Q: What does rev-vdW-DF2 give for CH3C(CH2)C(CH2)(CH3)O* → CH3C(CH)C(CH2)(CH3)O* + H* on Ru(0001) (remark: this method missed its lab check)?
A: The activation barrier from the adsorbed reactant is 0.41 eV.

Q: What does r²SCAN give for an extra Al atom in phosphosilicate glass with one P to eight Si (charge 0, mean over cells) (remark: not checked against measurements; the glass is a bond-switching model; a saddle is unconfirmed; charge or spin leaves the guest in some cells; a lower path may be missing)?
A: The barrier to migrate 10 Å from its lowest site is 6.27 eV.

Q: What does LAK with a full core hole on r2SCAN geometries give for an O atom (neighbours Zn at 2.08 Å (which has 4 O), In at 2.14 Å (5 O), In at 2.15 Å (5 O), In at 2.28 Å (6 O); 2.69 Å from the defect) at an O vacancy (charge 0; the missing O was bonded to 2 In and 2 Zn; nearest metals In at 1.4 Å, Zn at 1.8 Å, Zn at 2.6 Å, In at 2.6 Å and Zn at 3.1 Å) in a-In–Ga–Zn–O with cation ratio In:Ga:Zn = 5:1:3 (remark: such values missed their lab check; a learned potential made the glass)?
A: The shift of the onset of the O K-edge absorption (relative to the same atom without the defect) is -0.18 eV and the shift of the centroid of the O K-edge absorption (relative to the same atom without the defect) is -0.15 eV.

Q: What does r2SCAN+rVV10 give for P42/nmc Hf0.5Zr0.5O2 containing 3.12 cation% La, 3.12 cation% Y and compensating vacancies on 1.56% of O sites (stress-free, one quasi-random Hf15Zr15LaYO63 cell) (remark: this method missed its lab check; the tetragonal cell is distorted, and is tetragonal only on average; the cell is held, and may deform if free; linear only in small fields)?
A: The mean static permittivity (at fixed strain) is 44.6, the lowest principal static permittivity (at fixed strain) is 20.8, the middle principal static permittivity (at fixed strain) is 45.4 and the highest principal static permittivity (at fixed strain) is 67.5.

Task: estimate the r²SCAN result for polar orthorhombic (Pca21) ZrO2 with Ge on 6.25% of the cation sites (stress-free, one quasi-random Zr30Ge2O64 cell) (remark: not checked against measurements).
Answer: Hill bulk modulus 184 GPa and Hill shear modulus 87 GPa

Task: estimate the r²SCAN result for Mg-Zr co-doped wurtzite AlN with 8.33% Mg and 8.33% Zr on the cation sites ((0001) film at +3% biaxial strain, one quasi-random Al40Mg4Zr4N48 cell) (remark: the same calculation in r2SCAN+rVV10 missed its lab check).
Answer: electromechanical coupling kt² 23.1 %

Q: What does harmonic transition-state theory on rev-vdW-DF2 give for SiBr3I(a) → SiBr2I(a) + Br(a) on the Si-terminated (112) face of the tetragonal polymorph of MoSi2 (remark: this method missed its lab check on barriers)?
A: The log10 of the backward rate constant in s⁻¹ (300 °C, per site at unit coverages) is 1.4 and the log10 of the reaction probability per collision from the gas (300 °C) is 0.0.

Task: estimate the RPBE//rev-vdW-DF2 result for MoO2Cl2 on the (321) surface of molybdenum precovered with 7.2 CH3 species per nm² (1.11 nm² cell) (remark: the same calculation in rev-vdW-DF2 missed its lab check on clean surfaces; the layer rearranges into a higher form than its reference, and a lower one may exist; an adsorbed state may be short-lived; it may split as it lands; the search may have missed a lower arrangement of the layer).
Answer: change in adsorption energy from the clean surface (positive if weaker) 3.21 eV

Task: estimate the PBE0-D3(BJ)/SMD//B3LYP-D4 result for the aqueous cleavage of the Si-C bond of Si(OH)3-C2H5 (a cluster model of a low-k film, as made or after a plasma) by HF (3 further explicit waters, etchant at 1 mol/L, associative path) (remark: this method missed its lab check).
Answer: Gibbs energy of the reactant complex relative to the separated reactants (25 °C) 17.7 kJ/mol, Gibbs energy of the first transition state relative to the separated reactants (Si-F forms and H transfer, 25 °C) 76.8 kJ/mol, Gibbs energy of the intermediate relative to the separated reactants (adduct, 25 °C) 65.3 kJ/mol, Gibbs energy of the second transition state relative to the separated reactants (Si-C breaks and H transfer, 25 °C) 161.2 kJ/mol and Gibbs energy of the product complex relative to the separated reactants (25 °C) -93.4 kJ/mol

Task: estimate the r2SCAN+rVV10//rev-vdW-DF2 result for RhO(CH2CHCHCH2)/Rh(111) (remark: the same calculation in rev-vdW-DF2 missed its lab check; the slab's lower magnetic state isn't used).
Answer: formation energy (against Rh(s), CH4(g), H2O(g) and H2(g)) 4.46 eV

Q: What does HSE06 give for Cu on Zr's site in monoclinic ZrO2 (space group P21/c) (charge +1, spin 1, about C1 symmetry, nucleus: Zr with 7 O at 2.04 to 2.36 Å, 2.36 Å from the atom with the most spin) (remark: not checked against measurements; a lower, rearranged state exists)?
A: The quadrupole coupling eQVzz/h of ⁹¹Zr is -36.3 MHz and the field-gradient asymmetry η is 0.87.

Q: What does r²SCAN give for interstitial Ga in β-Ga2O3 (space group C2/m) (net spin 1 μB at charge +2 and 0 μB at charge +1) (remark: one charge is never the lowest (negative U); the host also self-traps holes; such barriers missed their lab check, and real ones can be far lower)?
A: The classical capture barrier from the configuration-coordinate curves (hole capture at charge +1) is 0.55 eV.

Task: estimate the ωB97M-V/SMD//B3LYP-D4 result for the aqueous Si(NH2)3-NHBH2 + HF reaction (Si–N cleavage, SiBN cluster model) (3 further explicit waters, etchant at 1 mol/L, associative path) (remark: this method missed its lab check; probably overstates the barrier, as another protonated group would leave first; ωB97M-V's Si-N barriers are far below those from measured etch rates).
Answer: Gibbs energy barrier at 25 °C (largest rise from the reactants or any minimum reached first, even off the path) 94.4 kJ/mol, log10 of the Eyring rate per bond in s⁻¹ (25 °C, 1 mol/L of etchant) -3.7 and log10 of the second-order Eyring rate constant per bond in L mol⁻¹ s⁻¹ (25 °C, dilute limit) 6.5

Q: What does RPBE//r2SCAN+rVV10 give for the reaction Ga (adatom) + Al (top layer) → Ga (top layer) + Al (adatom) (incorporation of an adatom) on unpassivated clean AlN(10-10) surface (1.23 nm² cell) (remark: not checked against measurements)?
A: The incorporation energy (negative if favourable) is 1.57 eV.

Task: estimate the rev-vdW-DF2//r2SCAN+rVV10 result for the etch step (*O)2SiF2 + HF(g) + H2O(g) → (*O)SiF3 + *OH + H2O(g) (HF breaking the Si-O back bond, with H2O as the proton's relay) on amorphous SiO2 with 4.1 F per nm² (at the Si that starts bonded to F at 1.56, F at 1.58, O at 1.60 and O at 1.61 Å, whose 1.61 Å bond breaks, 1.45 nm² cell) (remark: not checked against measurements; one patch of a glass that a learned potential made; one site of one small amorphous model; the surface is metastable, as it has a lower form).
Answer: co-adsorption energy of both molecules before reaction (negative if bound) -0.98 eV, reaction energy (from the separated reactants to the separated products) -0.30 eV, reaction energy (from the separated reactants to the adsorbed products, before desorption) -0.88 eV and desorption energy of the gaseous product 0.58 eV

Q: What does r2SCAN+rVV10 give for Ca-Sn co-doped wurtzite AlN with 8.33% Ca and 8.33% Sn on the cation sites (stress-free, one quasi-random Al40Ca4Sn4N48 cell, single domain) (remark: this method missed its lab check)?
A: The piezoelectric constant d33 is 6.8 pm/V, the piezoelectric constant d31 is -2.9 pm/V, the piezoelectric constant d15 is -3.9 pm/V and the piezoelectric constant d33,f of a clamped film (along c) is 4.78 pm/V.

Q: What does optB88-vdW//ωB97M-V give for the gas-phase reaction AlH2I → AlH + HI (remark: the same calculation in ωB97M-V missed its lab check on main-group barriers; the saddle lies below the separated products)?
A: The activation enthalpy at 298 K (one step) is 211.4 kJ/mol.

Task: estimate the BEEF-vdW on rev-vdW-DF2 geometries result for an ordered monolayer of the thiol C12H23F3S (R-SH → RS* + H*, R = 12,12,12-trifluorododecyl, H* on a surface anion) on pristine m-WO3(001) (remark: not checked against measurements; a small difference, which magnifies errors; at one density or more, protons moved, so the layer isn't quite the equation's product).
Answer: reaction energy per added molecule (on going from 1.84 to 3.69 per nm², negative if favourable) -1.4 eV

Task: estimate the ωB97M(2)//PBE0-D3(BJ) result for the gas-phase reaction InMe2(NHMe) → InHMe2 + HN=CH2 (remark: not checked against measurements).
Answer: reaction enthalpy at 298 K 126.8 kJ/mol

Task: estimate the HSE06 result for a regular Zn-O bond near the interface of amorphous Al2O3 on amorphous InGa3Zn2O8 (1.6 Å into the amorphous InGa3Zn2O8 from interface 1, total charge 0, reaction: Zn-O + H2 → Zn-H + H-O) (remark: one path at one site in one model; not checked against measurements).
Answer: forward barrier 0.47 eV, reverse barrier 0.30 eV and reaction energy (final less initial state) 0.17 eV

Task: estimate the r2SCAN on r2SCAN+rVV10 geometries result for an O atom (bonded to N, and to Si of the surface) of intact adsorbed NO on clean Si-Co-Si trilayer-terminated CoSi2(111) (coverage 0.91 per nm²).
Answer: Bader charge of O (ground state) -0.92 e, Bader charge of O (with the core hole, counting its charge) -0.59 e and adsorbate's gain of Bader electrons with the core hole (which overstates the charge transfer) 0.60

Task: estimate the r2SCAN with semicore states result for an O atom (bonded to 2 In, 1 Ga and 1 Zn at 1.94 to 2.24 Å) in a-InGaZnO4 model prepared by cooling at 270 K/ps (defect-free, quenched sample 3) (remark: such values missed their lab check; a learned potential made the glass).
Answer: quadrupole coupling C_Q of ¹⁷O -1.55 MHz

Q: What does r²SCAN give for interstitial Ta in wurtzite GaN (space group P63mc) (remark: the guest may have taken a host atom's site)?
A: The Bader charge of the Ta atom (defect charge +4) is 2.45 e, the Bader charge of the Ta atom (defect charge +3) is 2.32 e and the Bader charge of the Ta atom (defect charge +2) is 1.99 e.

Task: estimate the PBEsol (partly with r2SCAN force constants) + T-matrix and Boltzmann transport result for Hf on Ge's site in diamond-cubic Ge (space group Fd-3m) (neutral, Hf relaxed off the site, like an interstitial beside a vacancy, 1e20 defects/cm³, 300 K, relaxation-time approximation) (remark: the same calculation in r2SCAN missed its lab check; rough, as its electronic state depends on the k-points; the host's gap nearly or wholly closes in this functional; rough, as an atom is too loosely held to be harmonic; sensitive to a small gap between the defect's levels).
Answer: phonon frequency (below which 50% of the heat is carried) 2.0 THz and phonon mean free path (below which 50% of the heat is carried) 22 nm

Task: estimate the rev-vdW-DF2 result for an ordered monolayer of the sulfonic acid C4H10O3S (R-SO3H → RSO3* + H*, R = butyl, H* on a surface anion) on adsorbate-free anatase TiO2(101) (remark: this kind of calculation missed its lab check).
Answer: packing density with the lowest energy per molecule (out of 2.58, 3.45 and 5.17) 2.58 molecules/nm²

Task: estimate the r2SCAN + defect scattering theory result for Al-site Si in AlNi (space group Pm-3m) (remark: not checked against measurements).
Answer: residual resistivity in the dilute limit 0.770 μΩ cm per at.%

Task: estimate the PBEsol result for an anatase-phase TiO2/SiO2 superlattice with (001) interfaces (1 and 1 cation planes in turn, stress-free, space group I-4m2, the ideal anatase cell's axes a ≤ b, single domain at 0 K and fixed strain) (remark: the same calculation in r2SCAN+rVV10 missed its lab check).
Answer: permittivity between fields of ±1 MV/cm (normal to the layers) 11.9, polarization induced by 1 MV/cm (normal to the layers) 0.97 μC/cm² and energy density stored at 1 MV/cm (normal to the layers) 0.48 J/cm³

Task: estimate the r2SCAN on r2SCAN+rVV10 geometries result for Gd_Hf at the 180° domain wall on (110) in polar orthorhombic Hf0.5Zr0.5O2 (space group Pca2_1) (with the tetragonal pattern reversed and the polar layers in register, cations ordered in planes that alternate along c, charge -1, defect at (0.5, 0.5, 0) of the non-polar parent's cell, one defect per 74 Å² of wall, wall moving with oxygen crossing the cation plane) (remark: not checked against measurements; depends on the cell's width; uncorrected for its images' field, which can attract the wall).
Answer: barrier for the wall to step through the defect (easier direction) 0.192 eV, barrier for the wall to step through the defect (harder direction) 0.422 eV, highest overall climb for the wall to pass the defect (easier direction) 0.418 eV and highest overall climb for the wall to pass the defect (harder direction) 0.452 eV

Q: What does ωB97M-V//ωB97X-D3(BJ) give for the Ru(OH) + Cl⁻ channel of DEA to gaseous RuCl(OH) (remark: not checked against measurements)?
A: The thermochemical threshold energy at 0 K is 0.54 eV.

Task: estimate the ωB97M-V/C-PCM//B3LYP-D4 result for hydrolytic Si–O cleavage facilitated by aqueous H2PO4⁻ in a Si(OH)3-OSi(OH)3 cluster representing SiO2 (3 further explicit waters, etchant at 1 mol/L, associative path) (remark: this method missed its lab check; the change with temperature is unreliable).
Answer: log10 of the Eyring rate per bond in s⁻¹ (80 °C, 1 mol/L of etchant) 2.5 and log10 of the Eyring rate per bond in s⁻¹ (160 °C, 1 mol/L of etchant) 3.9

Task: estimate the transition-state theory on r2SCAN+rVV10 result for HfCl4 adsorbed on a full inhibitor layer of acetic acid (bound by AcOH + OH* → C2H3O2* + H2O; 3.9 per nm²) on non-crystalline Ta2O5 with 4.7 surface OH groups per square nanometer (1.27 nm² cell) (remark: not checked against measurements; one patch of a glass that a learned potential made; the slab has a lower form; with estimated vibrations).
Answer: Arrhenius activation energy of molecular desorption (250 °C) 1.79 eV, log10 of the prefactor of molecular desorption in s⁻¹ (250 °C) 17.1, log10 of the rate constant of molecular desorption in s⁻¹ (150 °C) -4.3, log10 of the rate constant of molecular desorption in s⁻¹ (250 °C) -0.2 and log10 of the rate constant of molecular desorption in s⁻¹ (350 °C) 2.6

Q: What does r2SCAN ΔSCF on r2SCAN+rVV10 geometries give for an I atom (bonded to Si, and to Si of the surface) of intact adsorbed SiH2I2 on bare NiSi(010), in the setting Pnma, whose b is the shortest axis (coverage 0.89 per nm²) (remark: not checked against measurements; the thin slab distorts; the surface is metastable, as it has a lower form; partly dissociated, with a bond stretched by over 18%; at best metastable, as a reacted form is lower)?
A: The core-level I 3d5/2 binding-energy shift (relative to I bonded to Si in gaseous SiH2I2, after adding the adsorbate-free surface's work function) is -2.03 eV, the initial-state part of the I 3d5/2 shift (relative to I bonded to Si in gaseous SiH2I2, after adding the adsorbate-free surface's work function) is 0.68 eV and the final-state (screening) part of the I 3d5/2 shift (relative to I bonded to Si in gaseous SiH2I2, after adding the adsorbate-free surface's work function) is -2.71 eV.